Simulation summary

C3H9AlCl3P (P2_1/m) by r2SCAN+rVV10 shifted to the HSE06 gap => static refractive index n(0) 1.65, high-frequency dielectric constant ε_∞ 2.71, n(589 nm) 1.67, double refraction at long wavelengths 0.016, birefringence at 589 nm 0.016, Abbe number 48
La2PtGa8 (P4/mmm) by DFT-r2SCAN => lanthanum 5d density of states at the Fermi energy per eV per lanthanum atom 0.44, lanthanum 4f density of states at the Fermi energy per eV per lanthanum atom 0.12, platinum 5d density of states at the Fermi energy per eV per platinum atom 0.18, gallium 4s density of states at the Fermi energy per eV per gallium atom 0.053, gallium 4p density of states at the Fermi energy per eV per gallium atom 0.25
BaCa4Si3 (P4/mmm) by DFT-r2SCAN => free-carrier plasma frequency 1.53 eV, rms Fermi velocity ⟨v_F²⟩^(1/2) 2.47 ×10⁵ m/s, interconnect figure of merit ρλ 54.9 ×10⁻¹⁶ Ω m², lowest Drude plasma frequency 0.85 eV, ω_p,max 1.78 eV, product of resistivity and electron mean free path along the most favourable axis 41.1 ×10⁻¹⁶ Ω m²
Ti3Pt2Zn2 (Cmmm) by DFT-r2SCAN => Ti-site μ_spin magnitude (incl. SOC) 0.68 μ_B
Ag2HgSF2 (Cmcm) by r2SCAN shifted to the HSE06 gap => static refractive index n(0) 2.15, high-frequency dielectric constant ε_∞ 4.61, n(589 nm) 2.24, double refraction at long wavelengths 0.029, birefringence at 589 nm 0.037, E_onset (direct absorption, α = 1/μm) 3.04 eV
HfNi5 (F-43m) by DFT-r2SCAN => elastic modulus c11 323 GPa, elastic modulus c12 146 GPa, elastic modulus c44 110 GPa
CsLiCeSe3 (P2_1/m) by r2SCAN+rVV10 => V/N 31.7 Å^3/atom
potassium tungstate (K2WO4) (C2/m) by r2SCAN shifted to the HSE06 gap => refractive index at 589 nm approximately along c* 1.72, n (E ∥ b, λ = 589 nm) 1.73, refractive index at 589 nm for light polarized at 10° to a 1.74
KIrF5 (C2/c) by DFT-r2SCAN => electron density-of-states effective mass 41 mₑ, effective density of states in the conduction band at 300 K 6.7e+21 cm^-3, CB1–CB2 separation within the CBM spin channel 0.00 eV, hole effective mass m_h* 5.4 mₑ, valence-band density-of-states effective mass 12 mₑ, N_v at 300 K 1.1e+21 cm^-3
TiMnSi (Pnma) by DFT-r2SCAN => elastic modulus c44 110 GPa, elastic modulus c55 98.7 GPa, elastic modulus c66 128 GPa
NaU2Se6 (Immm) by r2SCAN+rVV10 => mean Na Bader volume 10.1 Å^3, mean U Bader volume 19.7 Å^3, mean Se Bader volume 29.7 Å^3
DyAlGe (Cmcm) by DFT-r2SCAN => V/N 20.1 Å^3/atom
Ba3In2Sb4 (Pnnm) by DFT-HSE06 => calculated E_gap 0.47 eV
Ba3WP4 (Pbca) by r2SCAN+SOC => electronic band gap at the r2SCAN+SOC level 1.09 eV
CuIn3Sb2Te2 (P-4m2) by GW (G0W0 from HSE06) => quasiparticle weight at the valence band maximum 0.74, quasiparticle renormalization factor Z at the CBM 0.77
Ba2IrIn (Cm) by r2SCAN+rVV10 => free-carrier plasma frequency 2.66 eV, rms Fermi velocity ⟨v_F²⟩^(1/2) 3.54 ×10⁵ m/s, interconnect figure of merit ρλ 27.5 ×10⁻¹⁶ Ω m², lowest Drude plasma frequency 2.17 eV, ω_p,max 3.16 eV, product of resistivity and electron mean free path along the most favourable axis 20.9 ×10⁻¹⁶ Ω m²
FeCoSn4 (I422) by DFT-r2SCAN => Sn 5p orbital occupancy per atom 2.6, barycentre of the filled part of the Sn 5p band referenced to the Fermi energy -3.95 eV
Fr2LiInAs2 (Ibam) by r2SCAN+rVV10 => E_f -0.68 eV/atom
SrCaZn2Si2 (P-3m1) by DFT-r2SCAN => reflection dip wavelength λ_dip 390 nm, reflectivity at the dip wavelength 35 %
K2CdTl3 (Cm) by DFT-r2SCAN => worst-axis ρ_0λ 66.9 ×10⁻¹⁶ Ω m²
YAu2ZnAl (I-4m2) by DFT-r2SCAN => σ_abs/V for a small spherical nanoparticle in water at λ = 400–700 nm 24 μm²/μm³, σ_abs/V for a small spherical nanoparticle in water at λ = 700–1350 nm 4.2 μm²/μm³
Mg2AgZn6 (C2/m) by DFT-r2SCAN => elastic modulus c44 18.9 GPa, elastic modulus c55 33.0 GPa, elastic modulus c66 47.3 GPa, elastic modulus c15 -20.1 GPa, elastic modulus c25 -0.1 GPa, elastic modulus c35 -12.7 GPa
Ra2AmSbO6 (R-3m) by DFT-r2SCAN => calculated E_gap 0.21 eV
LaRhTeO6 (P-31c) by DFT-r2SCAN => B/G 2.77, longitudinal acoustic velocity 5.94 km/s, speed of sound (transverse waves) 2.93 km/s, average sound velocity 3.29 km/s, T_Debye 409 K, minimum lattice contribution to the thermal conductivity 1.1 W m⁻¹ K⁻¹